Crystal  Symmetry  System  Theory  dNN(Mo–Se) at q = -1 [Å]  Magnitude of the Mo displacement from its lattice site for defect charge -1 [Å]
ordered Mg0.25Zn0.75Se  No. 215  substitutional Mo impurity at the Zn site (Mo_Zn), an ordered alloy  HSE06  2.62  0.03